First-principles data

1. InGaZnO4 (amorphous, low density, 5.24 g/cm³), In atom (bonded to 6 O; 3.83 Å from the defect) (the higher in coupling of 2 such) at an O vacancy holding one H (charge +1; as H on metal; the missing O was bonded to 2 In and 1 Zn; nearest metals In at 2.0 Å, In at 2.1 Å, Zn at 2.2 Å, Zn at 3.1 Å and Ga at 3.2 Å): r2SCAN (remark: such values missed their lab check, which had only other elements; a learned potential made the glass) indium-115 quadrupolar coupling C_Q 67 MHz, quadrupolar asymmetry 0.81